Computed values

| Formula | Space group | System | Functional | Remark | Result |
|---|---|---|---|---|---|
| CrCo5 | - | (100)-cut slab, about 7 Å thick ({110} on the underlying cubic axes) | PBEsol | doubtful | density of states within about 0.2 eV of the Fermi energy 1.345 states/eV per atom; spin polarization ratio near the Fermi energy -46.81 %; maximum local spin moment 1.447 μB |
| hawleyite (CdS) | - | hafnium on the cadmium site, 1 in 16 | vdW-DF2 | doubtful: the moment doesn't fit the electron count, so bands are partly filled on this k-mesh | total magnetic moment per cell 0.587 μB; maximum local spin moment 0.254 μB |
| LaYAgZn | F-43m | Ni substituting for Ag, 1 in 8 | HSE06 | - | density of states within about 0.4 eV of the Fermi energy 0.707 states/eV per atom |
| SnGe2 | Imma | (110) surface plane, 8.0 Å film, hydrogen-capped | r²SCAN | - | EA 3.32 eV |
| Y4SnC2Bi | P-6m2 | (11-20) surface plane, 5.4 Å film | HISS | - | density of states within about 0.2 eV of the Fermi energy 0.420 states/eV per atom |
| Ga2Al4N3P3 | P3m1 | neutral nitrogen vacancy (site 1 of 3), 48-atom cell | r²SCAN | - | calculated E_LUMO − E_HOMO 0.000 eV |
| Ba3MnNb2O9 | P-3m1 | neutral Nb vacancy, 30-atom cell | PBEsol | - | total magnetic moment per cell 5 μB; maximum local spin moment 2.421 μB |
| V2AuS4 | Imm2 | - | r²SCAN | - | density of states within about 0.4 eV of the Fermi energy 0.599 states/eV per atom |
| Al4N3P | Cmc21 | oxygen on the nitrogen site (site 1 of 2), 1 in 18 | rVV10 | doubtful: it includes the strain energy of another functional's geometry | substitution energy -1.48 eV |
| NiAl2 | Immm | (100) surface plane, 7.8 Å film | MEAM (force field) | - | surface energy σ 1.58 J/m² |
| CaPdAuAg | I-4m2 | - | optB88-vdW | doubtful: it includes the strain energy of another functional's geometry | E_f -0.55 eV/atom |
| Mo2CrS2Se4 | P3m1 | As substituting for Se (site 2 of 4), 1 in 16 | rVV10 | doubtful | total magnetic moment per cell 0.116 μB; maximum local spin moment 1.564 μB |
| YCuBC | P4/nmm | (100) surface plane, 7.1 Å film | HSE06 | - | workfunction 3.24 eV |
| YVO4 | I41/amd | - | r²SCAN | - | average electron effective mass 1.19 m_0 |
| Ca2SnO4 | Pbam | arsenic on the oxygen site (4-fold site), 1 in 16 | r²SCAN | - | total magnetic moment per cell 1 μB; maximum local spin moment 0.484 μB |
| Cs2LiIrBr6 | P-3m1 | (11-20) surface, 14.9 Å film | TASK | - | EA 3.18 eV |